1. am-Ga2O3, O vacancy with one H 3.4 Å away (charge 0; as H on metal; the missing O was bonded to 3 Ga; the metals nearest to the vacant site are Ga at 2.2 Å, Ga at 2.4 Å, Ga at 2.6 Å, Ga at 3.1 Å and Ga at 3.3 Å): HSE06 on r²SCAN geometries (remark: not checked against measurements; a learned potential made the glass; this form is never the stable one in HSE06) rms width of the whole ESR spectrum from In, Ga and H hyperfine coupling 184.5 mT, rms width of the whole ESR spectrum from In, Ga and H hyperfine coupling with the dominant nucleus omitted 2.3 mT, participation ratio P of the spin distribution (~180-atom cell, whole cell = 1) 0.014